| crystal | space group | case | method | remark | result |
|---|---|---|---|---|---|
| BaFeF4 | Cmc21 | (010) surface, ending in F over F and Ba, from the bulk band edges | r²SCAN+U | - | E_vac − E_VBM 5.08 eV |
| AuAsO4 | C2/c, #15 | Ge_As defect | r²SCAN with HSE06 band edges | further charges may be stable | emission FWHM at room temperature for electron capture in charge state 0 0.50 eV |
| GaCdAsS | R3m, #160 | C_As defect | DD-RSH-CAM | - | (0/1−) defect level above the top of the valence band 0.04 eV; (0/1−) defect level below the bottom of the conduction band 1.59 eV |
| La2Ni2Zn3Al | Cm | (100) surface, ending in half a plane of La over 2 Zn and, on the other side, ending in half a plane of La over La and ZnAl | r2SCAN meta-GGA | - | average surface energy 1.14 J m-2; mean direction-averaged surface stress (tensile positive) 1.3 N/m |
| RuMgO4 | P2/c, #13 | (110)-oriented surface, outermost layer 2 O (out of 3 O), subsurface O (out of 3 O) and O, from the bulk band edges | r2SCAN meta-GGA | - | electron affinity χ 6.10 eV |
| Sr3GeN3 | R-3, #148 | (10-11)-oriented surface, outermost layer Sr, subsurface N, from the bulk band edges | HSE06 hybrid DFT | - | E_vac − E_VBM 2.27 eV |
| CoBaSi | P4/nmm, #129 | - | r²SCAN+rVV10 | - | layer thickness between outermost atomic planes 5.69 Å; lattice strain on going from bulk to free-standing monolayer 0.0 %; interlayer d-spacing of the bulk 9.92 Å; d_min (interlayer, atom to atom) 4.99 Å |
| ScBi3O6 | R-3, #148 | Bi_i defect | r²SCAN with HSE06 band edges | further charges may be stable | (3+/1+) defect level above the top of the valence band 1.72 eV; (3+/1+) defect level below the bottom of the conduction band 1.75 eV; (1+/1−) defect level above the top of the valence band 2.28 eV; (1+/1−) defect level below the bottom of the conduction band 1.18 eV |
| LaTa3O9 | Pnma | Ta on La's site | HSE06 hybrid DFT | further charges may be stable | (2+/1+) defect level above the top of the valence band 3.27 eV; (2+/1+) defect level below the bottom of the conduction band 1.03 eV; (1+/1−) defect level above the top of the valence band 4.12 eV; (1+/1−) defect level below the bottom of the conduction band 0.17 eV; (1−/4−) defect level above the top of the valence band 4.16 eV; (1−/4−) defect level below the bottom of the conduction band 0.13 eV |
| zincblende boron nitride | - | interstitial Ge diffusion, q=+2 | RPA+ on r²SCAN's orbitals | this method missed its lab check | migration barrier in all three dimensions 4.92 eV |
| Al3Sr3Ge2SbO14 | P321, #150 | Si_Sb defect | HSE06 hybrid DFT | - | (1+/0) defect level above the top of the valence band 0.50 eV; (1+/0) defect level below the bottom of the conduction band 4.97 eV; (0/1−) defect level above the top of the valence band 1.61 eV; (0/1−) defect level below the bottom of the conduction band 3.86 eV |
| Ag3Sn2Ge3P6 | I-43m | (100) surface, ending in half a plane of Ge over 2 Sn | r2SCAN meta-GGA | - | direction-averaged surface stress (tensile positive) 2.1 N/m |